{"compound": "AlGa2P3", "space_group": "Cm, No. 8", "system": "Cm-type order, 39% pairs of dissimilar atoms", "method": "DFT (PBEsol)", "energy relative to the Cm order with 44% unlike pairs [meV/atom]": -0.472}
{"compound": "C6H8As2", "space_group": "P21/c, No. 14", "system": "P = 2 GPa", "method": "HLE17", "hole mass (harmonic mean over directions) [m_e]": 0.447}
{"compound": "CuS2O7", "space_group": "P-1, No. 2", "method": "HSE06 hybrid DFT", "largest spin moment on one atom [μB]": 0.821}
{"compound": "Pd3Fe2Mn2", "space_group": "Imm2, No. 44", "method": "MACE-MPA-0 (machine-learned potential)", "volume [Å³ per atom]": 13.8}